| Formula | System | Functional | Remark | Result |
|---|---|---|---|---|
| surface-hydroxylated m-HfO<sub>2</sub>(-111) (2.3 OH_t and 2.3 OH_br per nm²) | N atom (bonded to 2 H and N, and to Hf of the surface; donating an H bond to O) of intact adsorbed N2H4, at a coverage of 0.76/nm² | r2SCAN+rVV10 | - | N-H bond length (min) 1.02 Å; longest N–H bond 1.03 Å; bond length d(N-N) 1.44 Å; distance from adsorbate N to the bonded surface Hf atom 2.35 Å; r(H···O) as hydrogen-bond donor 1.99 Å; height h above the top non-H atom of the adsorbate-free slab 0.5 Å |
| a-Si<sub>3</sub>N<sub>4</sub> with 4.3 NH<sub>2</sub>/nm² and 4.3 NH/nm² | surface N atom (bonded to 3 H and Si; donating an H bond to N; 0.8 Å below the adsorbate-free surface's top heavy atom) beside intact adsorbed SiCl4, at a coverage of 0.86/nm² | r2SCAN+rVV10 | one small patch, and a learned potential made the glass; the surface is metastable, as it has a lower form; a bond of the surface opens | N-H bond length (min) 1.01 Å; longest N–H bond 1.08 Å; bond distance R(N–Si) 1.84 Å; r(H···N) as hydrogen-bond donor 1.67 Å |
| (101)-oriented α-cristobalite SiO<sub>2</sub> with 4.9 × 10¹⁴ surface NH<sub>2</sub> groups/cm² | surface N atom (bonded to 2 H and Si; 0.4 Å below the surface's top heavy atom; one of 4 alike) | r2SCAN+rVV10 | one of several forms of this termination; the surface is metastable, as it has a lower form | N-H bond length (min) 1.01 Å; longest N–H bond 1.02 Å; bond distance R(N–Si) 1.71 Å |
| O-terminated TiN(111) (1 ML of O on the sites of the next N layer, with H on one third of the O atoms) | N atom (in C4H12N, which has no bond to the surface; bonded to 3 H and C; donating 2 H bonds to O) of reacted BuNH2 (turned into C4H12N (with H from the slab, with no bond to the surface)), at a coverage of 1.08/nm² | r2SCAN+rVV10 | an idealized termination; other products may be lower | N-H bond length (min) 1.02 Å; longest N–H bond 1.08 Å; bond distance R(N–C) 1.48 Å; shortest H···O distance as hydrogen-bond donor 1.52 Å; height h above the top non-H atom of the adsorbate-free slab 2.0 Å |
| bare AlN(10-10) | N atom (bonded to 3 H, and to Al of the surface; donating an H bond to N) of intact adsorbed NH3, coverage 1.08 per nm² | r2SCAN+rVV10 | - | N-H bond length (min) 1.02 Å; longest N–H bond 1.06 Å; distance from adsorbate N to the bonded surface Al atom 1.99 Å; r(H···N) as hydrogen-bond donor 1.86 Å; height h above the top non-H atom of the adsorbate-free slab 1.7 Å |
| (2×1)-reconstructed Si(100) surface with one Si–NH<sub>2</sub> and one Si–H per dimer, all Si–NH<sub>2</sub> on the same side of the row | surface N atom (bonded to 2 H and Si, and to Si of the adsorbate; donating an H bond to N; 0.1 Å below the adsorbate-free surface's top heavy atom) beside intact adsorbed SiHCl3, at a coverage of 0.85/nm² | r2SCAN+rVV10 | - | N-H bond length (min) 1.02 Å; longest N–H bond 1.03 Å; bond distance R(N–Si) 1.83 Å; N–Si bond length to the adsorbate 2.06 Å; r(H···N) as hydrogen-bond donor 2.29 Å |
| bare Pnma-NiSi(010) (shortest cell edge along b) | N atom (bonded to 2 H and N) of intact adsorbed N2H4, at a coverage of 0.89/nm² | r2SCAN+rVV10 | the thin slab distorts; the surface is metastable, as it has a lower form; at best metastable, as a reacted form is lower | N-H bond length (min) 1.02 Å; longest N–H bond 1.03 Å; bond length d(N-N) 1.46 Å; height h above the top non-H atom of the adsorbate-free slab 2.5 Å |